F on O's site next to N on O's site in HfZrO4 (Pc) (polar orthorhombic phase, Hf and Zr in alternate (001) planes, charge +1, spin 1/2, on the O site with 1 Hf and 2 Zr at a mean 2.11 Å and the O site with 2 Hf and 1 Zr at a mean 2.11 Å, about C1 symmetry) was studied in r2SCAN on HSE06 geometries (remark: this charge is never the stable one), where its net spin on all the F atoms equals 0.00 electrons, its net spin on all the Hf atoms equals -0.01 electrons, its net spin on all the N atoms equals 0.83 electrons, its net spin on all the O atoms equals 0.20 electrons and its net spin on all the Zr atoms equals -0.01 electrons.
F incorporated on the O sublattice neighboring Y incorporated on the Hf sublattice (FO–YHf) in polar orthorhombic HfO2 (Pca21, #29) (defect charge -1, S = 1/2, O position (3 × Hf, d_avg = 2.10 Å), ~C1 point symmetry) was studied in PBEsol on HSE06 geometries (remark: this charge is never the stable one; the electron may be partly the host's own), where its net spin on all the F atoms equals 0.01 electrons, its net spin on all the Hf atoms equals 0.63 electrons, its net spin on all the O atoms equals 0.36 electrons and its net spin on all the Y atoms equals 0.00 electrons.